Within DFT-LDA, KAgZrF6 in No. 149 (at 10 GPa) is found to have a volume of 13.5 Å³ per atom. Within DFT-LDA, MoNi2 in No. 191 is found to have a volume of 11.6 Å³ per atom. BaLaNO in No. 160 was studied in DFT (PBEsol), where its volume equals 19.4 Å³ per atom. Within DFT (PBEsol), Sn2SSe3 in No. 5 is found to have a volume of 29.6 Å³ per atom. Within revTPSS, La2Rh3Pt in No. 166 is found to have a volume of 18.5 Å³ per atom. Within r2SCAN meta-GGA, Sc2LaBiO6 in No. 9 is found to have a volume of 13.6 Å³ per atom. Within vdW-DF2, MgGa2Se3Te in P1 (-0.75% uniaxial strain along [010]) is found to have a volume of 30.1 Å³ per atom. Within DFT-LDA, B4 MgSe (+2.25% uniaxial strain along [1-100]) is found to have a volume of 25.4 Å³ per atom. Within DFT (PBEsol), NbCoSi in No. 216 is found to have a volume of 14.4 Å³ per atom. Rh2ZnAl in Fm-3m (-1% uniaxial strain along [001]) was studied in DFT-LDA, where its volume equals 12.8 Å³ per atom. Within r2SCAN meta-GGA, MgSn2Bi2 in Cmc21 is found to have a volume of 28.8 Å³ per atom. Hf3MoC2Si2 in No. 156 was studied in DFT (PBEsol), where its volume equals 14.4 Å³ per atom.